{"compound": "monoclinic Cs₂PbZn₂Se₄", "space_group": "C2/m", "system": "in the Cs₂PbZn₂S₄ lattice", "method": "DFT (PBEsol)", "remark": "without LO-TO splitting", "highest zone-center phonon frequency [cm⁻¹]": 247}
{"compound": "orthorhombic K₂Li₂SnTe₄", "space_group": "Fmm2", "method": "DFT-LDA", "mean electron effective mass [electron masses]": 0.45}
{"compound": "trigonal AlB₂N₂P", "space_group": "P3m1", "method": "r2SCAN+D3(BJ)-ATM", "formation energy [eV per atom]": -0.6}
{"compound": "HfNiCuIn", "space_group": "F-43m", "method": "PET-OMAD-S (machine-learned potential)", "volume [Å³ per atom]": 15}
{"compound": "monoclinic As₃PSe₆", "space_group": "Pm", "method": "r2SCAN+D3(BJ)", "theoretical smallest direct gap [eV]": 0.344}
{"compound": "monoclinic Fe₉Ge", "space_group": "C2/m", "system": "external pressure of 20 GPa", "method": "hybrid DFT (HSE06)", "theoretical band gap [eV]": 0.0}
{"compound": "Pt2Mo-type VNi₂", "space_group": "Immm", "method": "HSE12s", "density of states within about 0.2 eV of the Fermi level [states/eV per atom]": 0.614, "mean Fermi velocity [10⁵ m/s]": 5.007}
{"compound": "orthorhombic Ni₅Pb", "space_group": "Cmmm", "method": "SevenNet-l3i5 (machine-learned potential)", "volume [Å³ per atom]": 13}
{"compound": "triclinic BeZnPb₂SbPAs₂", "space_group": "P1", "method": "optPBE-vdW", "volume [Å³ per atom]": 27}
{"compound": "orthorhombic ordered TaGe₀.₂₅Sn₀.₇₅", "space_group": "Cmmm", "method": "DFT (r2SCAN)", "formation energy [eV per atom]": 0.3}
{"compound": "hexagonal YAgSi", "space_group": "P6₃mc", "method": "DFT (PBEsol)", "remark": "without LO-TO splitting", "highest zone-center phonon frequency [cm⁻¹]": 295}
{"compound": "tetragonal Ba₄BiTe₂Br", "space_group": "I4/mmm", "method": "hybrid DFT (HSE06)", "formation energy [eV per atom]": -1.9}
{"compound": "cubic AuNi₃", "space_group": "Pm-3m", "method": "HISS", "elastic constant C44 [GPa]": 155.7, "largest spin moment on one atom [μB]": 0.894, "Poisson's ratio (Hill average)": 0.138, "longitudinal speed of sound in a polycrystal [km/s]": 5.397, "transverse speed of sound in a polycrystal [km/s]": 3.499, "elastic Debye temperature [K]": 491.4}
{"compound": "V3Nb5", "space_group": "P4/mmm", "method": "PET-OMat-S (machine-learned potential)", "remark": "without LO-TO splitting", "highest zone-center phonon frequency [cm⁻¹]": 234}
{"compound": "W6GeSi2", "space_group": "P-62m", "system": "on the lattice of Ti6GeSi2", "method": "TM", "density of states within about 0.2 eV of the Fermi level [states/eV per atom]": 0.634}
{"compound": "rhombohedral KSbTe₂", "space_group": "R3m", "method": "hybrid DFT (HSE06)", "formation energy [eV per atom]": -0.6}